We ran GW (G0W0 from HSE06) on Ag2HgSnSe2S2 [C2] and found that its calculated band gap is 1.1 eV.

We ran GW (G0W0 from r²SCAN) on tetragonal CuGa3As2Te2 [P-4m2] and found that its calculated band gap is 1.0 eV.